corundum (aluminum(III) oxide), germanium-germanium pair (Ge_Al–Ge_Al), lowest-energy structure taken separately for each charge; r²SCAN (remark: the pair may not be bound; not checked against measurements); lowest principal value of the elastic dipole (positive if it expands the crystal) (charge -2, Fermi level at the valence band top) 16.0 eV; middle principal value of the elastic dipole (positive if it expands the crystal) (charge -2, Fermi level at the valence band top) 50.6 eV; highest principal value of the elastic dipole (positive if it expands the crystal) (charge -2, Fermi level at the valence band top) 54.4 eV
wurtzite gallium mononitride (P6₃mc), nitrogen-silicon pair (Nᵢ–Si_Ga), lowest-energy structure taken separately for each charge; DD-r2SCAN (remark: the pair may not be bound; not checked against measurements); lowest principal value of the elastic dipole (positive if it expands the crystal) (charge +2, Fermi level at the valence band top) 7.7 eV; middle principal value of the elastic dipole (positive if it expands the crystal) (charge +2, Fermi level at the valence band top) 9.6 eV; highest principal value of the elastic dipole (positive if it expands the crystal) (charge +2, Fermi level at the valence band top) 17.5 eV
diamond cubic Si (Fd-3m), Au on Si's site next to Ga on Si's site, in its lowest form at each charge; r²SCAN (remark: the spin is unsure); lowest principal value of the elastic dipole (positive if it expands the crystal) (charge 0) -2.3 eV; middle principal value of the elastic dipole (positive if it expands the crystal) (charge 0) 7.0 eV; highest principal value of the elastic dipole (positive if it expands the crystal) (charge 0) 7.0 eV
monoclinic HfO2 (P21/c), Sc on Hf's site next to Ta on Hf's site, in its lowest form at each charge; r²SCAN (remark: not checked against measurements); lowest principal value of the elastic dipole (positive if it expands the crystal) (charge 0) -6.3 eV; middle principal value of the elastic dipole (positive if it expands the crystal) (charge 0) -4.4 eV; highest principal value of the elastic dipole (positive if it expands the crystal) (charge 0) -4.0 eV